First-principles data

| Formula | Symmetry | System | Method | Remark | Result |
|---|---|---|---|---|---|
| rhombohedral Cl6CsInNa2 | R3 | - | PET-OMat-S (machine-learned potential) | - | single-crystal elastic constant C44 4.56 GPa; Poisson's ratio (Hill) 0.336; longitudinal sound speed in the polycrystalline material 2.772 km/s; polycrystalline shear wave velocity 1.376 km/s; θ_D^el 147.4 K |
| SrZnSi | P63/mmc | - | DFT-r2SCAN | - | ΔH_f -0.52 eV per atom |
| orthorhombic CsCuSe | Cmcm | - | DFT (LDA) | - | volume per atom 33.6 Å³/atom |
| CoAgTe4 | P2/m | at 1 GPa | DFT-r2SCAN | - | lowest optical-branch frequency at the BZ center (negative for an imaginary mode) 60.78 1/cm |
| rhombohedral Cd2Pb2S3Se | R-3m | +1.2% shear strain between [1-100] and [0001] | DSH+SOC | - | calculated direct gap E_g,dir 1.069 eV |
| monoclinic MoNb3W2 | P2/m | +2.25% uniaxial strain along [001], other dimensions held | DFT-PBEsol | - | electronic DOS in a window of about ±0.2 eV centered on the Fermi energy 0.630 states/eV per atom; total energy per atom referenced to zero strain 8.920 meV atom⁻¹; σ (uniaxial, tension positive) 7.340 GPa |
| B2 CoGa | Pm-3m | - | DFT-HSE06 | without LO-TO splitting | top zone-centre optical mode 240 1/cm |
| Pd2Si3 | P63/mmc | - | DFT-HSE06 | - | electronic DOS in a window of about ±0.2 eV centered on the Fermi energy 0.223 states/eV per atom |